formula  case  method  remark  result
the gas-phase ligand exchange Sc(Me-amd)3 + BH3 → ScH(Me-amd)2 + BH2N(C(CH3)(NCH3))(CH3)  Me-amd: N,N'-dimethylacetamidinate  ωB97X-D3(BJ)  -  entropy change at 298 K and 1 bar from the separated reactants to the singlet activated complex of step 1 of 2 -134.6 J/(mol K); ΔZPVE (TS minus isolated reactants, singlet PES, step 1 of 2) 6.3 kJ mol⁻¹
Rh(hfac)(CO) + CH4 → RhH(hfac)(CH3)(CO) (gas phase, oxidative addition)  hfac: hexafluoroacetylacetonate  ωB97X-D3(BJ)  -  entropy change at 298 K and 1 bar from the separated reactants to the singlet activated complex of step 2 of 2 -138.3 J/(mol K); ΔZPVE (TS minus isolated reactants, singlet PES, step 2 of 2) -0.1 kJ mol⁻¹
the gas-phase oxidative addition MoI4 + N2H4 → Mo(NH2)2I4  -  ωB97X-D3(BJ)  spin-contaminated  entropy change at 298 K and 1 bar from the separated reactants to the singlet activated complex of step 1 of 2 -171.0 J/(mol K); ΔZPVE (TS minus isolated reactants, singlet PES, step 1 of 2) 8.0 kJ mol⁻¹
gas-phase ligand exchange Ir(Me-amd)(CO)2 + SiH3N(CH3)2 → Ir(N(CH3)2)(CO)2 + SiH3N(C(CH3)(NCH3))(CH3)  Me-amd: N,N'-dimethylacetamidinate  ωB97X-D3(BJ)  -  entropy change at 298 K and 1 bar from the separated reactants to the singlet activated complex of step 1 of 2 -220.6 J/(mol K); ΔZPVE (TS minus isolated reactants, singlet PES, step 1 of 2) 8.6 kJ mol⁻¹
gas-phase oxidative addition Rh(EtCp) + CH4 → RhH(EtCp)(CH3)  -  ωB97X-D3(BJ)  -  entropy change at 298 K and 1 bar from the separated reactants to the singlet activated complex of step 2 of 2 -151.4 J/(mol K); ΔZPVE (TS minus isolated reactants, singlet PES, step 2 of 2) -2.4 kJ mol⁻¹
gas-phase ligand exchange between BBr3 and BCl3 to form BBr2Cl and BBrCl2  -  ωB97X-D3(BJ)  -  entropy change at 298 K and 1 bar from the separated reactants to the singlet activated complex of step 2 of 2 -159.0 J/(mol K); ΔZPVE (TS minus isolated reactants, singlet PES, step 2 of 2) -0.8 kJ mol⁻¹
the gas-phase silylation Hf(N(CH3)2)4 + SiH2Cl2 → Hf(N(CH3)2)3(SiHCl2) + HN(CH3)2  -  ωB97X-D3(BJ)  -  entropy change at 298 K and 1 bar from the separated reactants to the singlet activated complex of step 1 of 2 -184.0 J/(mol K); ΔZPVE (TS minus isolated reactants, singlet PES, step 1 of 2) 0.8 kJ mol⁻¹
gas-phase ligand exchange MoO2(acac)2 + BH3 → MoH(O)2(acac) + BH2OC(CH3)(CHC(CH3)(O))  acac: acetylacetonate  ωB97X-D3(BJ)  -  entropy change at 298 K and 1 bar from the separated reactants to the singlet activated complex of step 2 of 2 -148.2 J/(mol K); ΔZPVE (TS minus isolated reactants, singlet PES, step 2 of 2) 10.4 kJ mol⁻¹
protonolysis reaction W(OH)3Br2(g) + H2O(g) → W(OH)4Br(g) + HBr(g)  -  ωB97X-D3(BJ)  -  transition-state entropy at 298 K and 1 bar (relative to the separated reactants, doublet path, step 2 of 2) -157.9 J/(mol K); zero-point contribution to the transition-state enthalpy (relative to the separated reactants, doublet path, step 2 of 2) -2.5 kJ/mol
gas-phase ligand exchange Pt(CH3)2(cod) + SiH2Cl2 → PtH(CH3)(cod) + SiHCl2CH3  cod: 1,5-cyclooctadiene  ωB97X-D3(BJ)  -  entropy change at 298 K and 1 bar from the separated reactants to the singlet activated complex of step 2 of 2 -180.7 J/(mol K); ΔZPVE (TS minus isolated reactants, singlet PES, step 2 of 2) 4.8 kJ mol⁻¹
gas-phase N2H4 activation by RhCl3 through oxidative addition to yield Rh(NH2)2Cl3  -  ωB97X-D3(BJ)  a ground state's spin is unsure; spin-contaminated  entropy change at 298 K and 1 bar from the separated reactants to the singlet activated complex of step 2 of 2 -176.7 J/(mol K); ΔZPVE (TS minus isolated reactants, singlet PES, step 2 of 2) -6.4 kJ mol⁻¹
Ir(hfac)(CO) + CH4 → IrH(hfac)(CH3)(CO) (gas phase, oxidative addition)  hfac: hexafluoroacetylacetonate  ωB97X-D3(BJ)  -  entropy change at 298 K and 1 bar from the separated reactants to the singlet activated complex of step 2 of 2 -137.2 J/(mol K); ΔZPVE (TS minus isolated reactants, singlet PES, step 2 of 2) -0.2 kJ mol⁻¹
the gas-phase ligand exchange TiI4 + Ga(CH3)3 → Ti(CH3)I3 + Ga(CH3)2I  -  ωB97X-D3(BJ)  -  entropy change at 298 K and 1 bar from the separated reactants to the singlet activated complex of step 2 of 2 -172.1 J/(mol K); ΔZPVE (TS minus isolated reactants, singlet PES, step 2 of 2) 4.1 kJ mol⁻¹
the gas-phase ligand exchange MoBr4 + SiH2Cl2 → MoHBr3 + SiHBrCl2  -  ωB97X-D3(BJ)  -  transition-state entropy at 298 K and 1 bar (relative to the separated reactants, triplet path) -167.3 J/(mol K); zero-point contribution to the transition-state enthalpy (relative to the separated reactants, triplet path) 3.1 kJ/mol
gas-phase ligand exchange between HfF4 and BCl3 to form HfClF3 and BCl2F  -  ωB97X-D3(BJ)  -  entropy change at 298 K and 1 bar from the separated reactants to the singlet activated complex of step 2 of 2 -158.6 J/(mol K); ΔZPVE (TS minus isolated reactants, singlet PES, step 2 of 2) 3.0 kJ mol⁻¹
gas-phase conversion of IrCl(CO)3 to Ir(SiHCl2)(CO)3 via silylation by SiH2Cl2 with release of HCl  -  ωB97X-D3(BJ)  -  entropy change at 298 K and 1 bar from the separated reactants to the singlet activated complex of step 1 of 2 -173.5 J/(mol K); ΔZPVE (TS minus isolated reactants, singlet PES, step 1 of 2) 1.7 kJ mol⁻¹